## IrCu₃Al₂ in Cmmm, #65
r2SCAN+rVV10 results
N(E) within ~0.2 eV of E_F: 0.417 states/eV per atom

## FeNi₇ in Fm-3m, #225, in the FePd₇ lattice
DFT (PBEsol) results
N(E) within ~0.2 eV of E_F: 1.644 states/eV per atom
electron spin polarization in an energy window around E_F: -79.38 %
largest local magnetic moment (spin contribution): 3.214 Bohr magnetons